Simulation summary

Crystal	Symmetry	Case	Functional	Remark	Result	lab value
CaCd₃Se₂Te₂	P3m1	-	r²SCAN	-	crystallographic density Dx 4.847 g/cm^3; nearest-neighbor distance averaged over all atoms 2.749 Å; a-axis length 4.534 Å; length of lattice vector c 15.21 Å; average of the 4 shortest interatomic distances from the Ca site 2.999 Å	-
Li₂SnGeO₄	Cm	-	r²SCAN	-	enthalpy of formation -1.90 eV per atom	-
Ca₆MoWO₁₂	R-3	-	r²SCAN	-	volume per atom 14.0 A^3/atom	-
BaPbTiNbO6	I4/mmm	at 1.5 GPa	HSE06	-	DOS within ~0.4 eV of EF 0.184 states/eV per atom	-
beta-O	R-3m	-	HSE06+D3	doubtful: two programs disagree under rVV10	a-axis length 3.424 Å; length of lattice vector c 11.26 Å; nearest-neighbor distance averaged over all atoms 1.210 Å; shortest O–neighbor distance in the first coordination shell 1.210 Å; maximum distance from O to its first-shell neighbors 1.210 Å	a = 3.307, c = 11.256 Å (β)
CoFe₇	Fm-3m	-	TASK	-	net spin moment 2.77 Bohr magnetons per atom	-
Cs₂LiVI₆	P-3m1	+3% uniaxial deformation along [0001]	SevenNet-0 (machine-learned potential)	-	volume per atom 42.4 A^3/atom	-
ReIr₈	I4/mmm	-	r²SCAN	-	volume per atom 14.2 A^3/atom	-
pyrochlore Y₂Ru₂O₇	-	-	r²SCAN	-	volume per atom 11.9 A^3/atom	-
Au₄Ag₂Bi₃	C2/m	at the lattice parameters of Au₄Ag₂In₃	vdW-DF-cx	doubtful: it relaxed to a cell whose proportions differ from the given one's by over 8%	DOS within ~0.2 eV of EF 0.397 states/eV per atom	-
PbCd₂SnSe₄	Pmmm	-	SevenNet-l3i5 (machine-learned potential)	-	volume per atom 26.3 A^3/atom	-
W₃ReMn₈	P3m1	-	MACE-MPA-0 (machine-learned potential)	-	lowest optical-branch frequency at the BZ center (negative for an imaginary mode) 61.48 cm-1	-
InGa₃Tl₄Se₈	P3m1	under biaxial strain of -0.5% in the (0001) plane	r2SCAN+D3(BJ)	-	perpendicular strain ε⊥ along the (0001) normal 0.317 %	-
Pb₂Zn₃S₂Se₃	Imm2	-	WC	-	enthalpy of formation -0.50 eV per atom	-
In₂Al₃As₄Sb	Imm2	-	LAK	-	harmonic mean of the directional hole effective masses 0.386 m_0	-
C₄H₁₂Br₂CuN₂₀	P4nc	-	HISS	-	net spin moment 0.03 Bohr magnetons per atom	-